Simulation summary

compound; symmetry; system; theory; result
Lu3Au5; P-62m; -; r²SCAN; "density of states within about 0.4 eV of the Fermi level 0.486 states/eV per atom; shear modulus (Hill average) 39.85 GPa; Young's modulus (Hill average) 106.7 GPa; elastic constant C11 173.6 GPa; elastic constant C12 98.79 GPa; elastic constant C13 78.72 GPa"
V3Cr4; R3m; -; r²SCAN+rVV10; density of states within about 0.4 eV of the Fermi level 0.809 states/eV per atom
BiAgPd₆; P4/mmm, No. 123; neutral Agᵢ center, cell size N_atoms = 32; r²SCAN; density of states within about 0.4 eV of the Fermi level 0.616 states/eV per atom
Pt₅Pd₃Zr₄Mg₄; Cm, No. 8; -; r²SCAN; "density of states within about 0.4 eV of the Fermi level 0.546 states/eV per atom; energy of mixing from MgZrPd2 and MgZrPt2 in the P63/mmc structure -17.08 meV/atom"
ScAg2In; Fm-3m; Zn substituting for Ag, 1 in 16; r²SCAN; density of states within about 0.4 eV of the Fermi level 0.347 states/eV per atom
Pd2SbTe3; P-3; Sn substituting for Sb, 1 in 6; GGA-PBEsol; density of states within about 0.4 eV of the Fermi level 0.455 states/eV per atom
La2Fe2Al2C; C2/m; -; AM05; density of states within about 0.4 eV of the Fermi level 0.786 states/eV per atom
ZrTi3N2; Amm2; neutral Ti-on-Zr antisite, 24-atom cell; HSE; density of states within about 0.4 eV of the Fermi level 0.375 states/eV per atom
Sn₃ZrS₄Se₄; C2/m, No. 12; Cl_S center (next to 3 Sn), on 1 of 8 sublattice sites; GGA-PBEsol; density of states within about 0.4 eV of the Fermi level 0.196 states/eV per atom
Rh₂LaO₆; P3̄1m, No. 162; -; SOGGA; "density of states within about 0.4 eV of the Fermi level 0.666 states/eV per atom; spin polarisation near the Fermi level -14.78 %; largest spin moment on one atom 0.687 μB"
1T-niobium disulfide; -; Mg_Nb center, doped with 11.1% magnesium; rVV10; density of states within about 0.4 eV of the Fermi level 0.466 states/eV per atom
In₄AgAu₁₅; P4/mmm, No. 123; Sn_In center (site 2 of 2), on 1 of 8 sublattice sites; GGA-PBEsol; density of states within about 0.4 eV of the Fermi level 0.325 states/eV per atom
Pd₂Pt₃Co₅; P4/mmm, No. 123; Fe_Co center (next to 4 Co and 8 Pt), doped with 10% iron; GGA-PBEsol; "density of states within about 0.4 eV of the Fermi level 1.138 states/eV per atom; spin polarisation near the Fermi level -61.38 %; net spin moment of the cell 23.23 μB; largest spin moment on one atom 2.991 μB"
TiW; R3; -; r²SCAN+SOC; density of states within about 0.4 eV of the Fermi level 0.941 states/eV per atom
ReWNb₂Se₈; Pmm2, No. 25; In_Re center, on 1 of 4 sublattice sites; rVV10; "density of states within about 0.4 eV of the Fermi level 0.473 states/eV per atom; spin polarisation near the Fermi level -1.02 %; largest spin moment on one atom 0.137 μB"
Ti₅Si₃ (pentatitanium trisilicide); P6₃/mcm, No. 193; Nb_Ti center (8-fold site), on 1 of 20 sublattice sites; r²SCAN; density of states within about 0.4 eV of the Fermi level 0.635 states/eV per atom